Simulation summary

With HSE06 with spin-orbit coupling where it matters, at 300 K, we obtain for Ba4SrSn5O15 (space group P4/mmm) a density of states effective mass of holes calculated with the HSE06 hybrid functional of 2.99 m_0.
With HSE06 with spin-orbit coupling where it matters, at 300 K, we obtain for CdRe2O8 (space group P-3m1) (carriers: holes) a density of states effective mass of holes calculated with the HSE06 hybrid functional of 13.47 m_0.